formula	space group	functional	result
willemite-II Si3N4	I-43d	SCAN	ΔE relative to P63/m 100.0 meV per atom
ordered Mg<sub>0.5</sub>Zn<sub>0.5</sub>O	C2, #5	MACE-MPA-0 (machine-learned potential)	volume per atom 12.3 Å3/atom